According to DFT-PBEsol, a neutral Te vacancy (site 2 of 3) in In4GaTe3Se2 (Cm, monoclinic) (30 atoms/cell) has a mean outward shift of the defect site's first shell of neighbours of -0.584 Å and a largest shift of a host atom of 3.020 Å.

According to rVV10, a neutral Se vacancy (6-fold site) in Sb6Se4Te5 (P-1, triclinic) (30 atoms/cell) has a calculated gap between filled and empty levels of 0.134 eV.